Simulation summary

| Formula | System | Functional | Remark | Activation barrier (from the adsorbed state) [eV] | Transition-state energy (relative to the separated reactants) [eV] | Reverse barrier (from the adsorbed products) [eV] | Overall barrier (largest rise from any state to a later one, desorption included) [eV] |
|---|---|---|---|---|---|---|---|
| HfF4 (amorphous) | ligand transfer F* + CCl4 → Cl* + CFCl3, which hands Cl to a top Hf atom (originally bonded to 6 F), 1.39 nm² slab cell | RPBE//r²SCAN+rVV10 | r2SCAN+rVV10 missed its lab check on barriers; one site of one small amorphous model; the saddle may be that of another motion | 0.74 | 1.15 | 0.25 | 1.15 |